First-principles data

We ran HSE on tetragonal ScSbSe (P4/nmm) and found that its calculated band-gap energy is 0.00 eV.
We ran HSE on monoclinic Ag2HgSiOTe2Se (Cm) and found that its calculated band-gap energy is 1.17 eV.
When rhombohedral Ba2AuO2F (R-3m) is calculated with GGA-PBEsol, the calculated band-gap energy is 2.20 eV.
When a tetragonal Ti4NiGe3(101) slab (I4/mcm) (film thickness 11.0 Å) is calculated with HSE, the calculated band-gap energy is 0.00 eV.
We ran HSE on a monoclinic MgY2F8(010) slab (C2/m) (film thickness 10.5 Å) and found that its calculated band-gap energy is 8.26 eV.
We ran rVV10 on monoclinic HfZrS3Se (C2/m) and found that its calculated band-gap energy is 0.67 eV.
We ran GGA-PBEsol on a slab cut parallel to the (001) plane of MoSi2 (ca. 8 Å thick, outermost silicon exchanged for germanium) and found that its calculated band-gap energy is 0.00 eV.
We ran HSE on an orthorhombic Cd3S2Te(010) slab (Imm2) (film thickness 6.4 Å) and found that its calculated band-gap energy is 1.94 eV.
We ran GGA-PBEsol on a tetragonal TiVGe(101) slab (P4/nmm) (film thickness 9.5 Å) and found that its calculated band-gap energy is 0.00 eV.
We ran HSE12s on monoclinic CsRbIn2Br4 (C2) and found that its calculated band-gap energy is 2.76 eV.
When a rhombohedral Ga3AlAs3Sb(11-20) slab (R3m) (film thickness 8.2 Å) is calculated with HSE, the calculated band-gap energy is 1.50 eV.
When a trigonal CaPdSeO6(11-20) slab (P312) (film thickness 10.0 Å) is calculated with HISS, the calculated band-gap energy is 2.80 eV.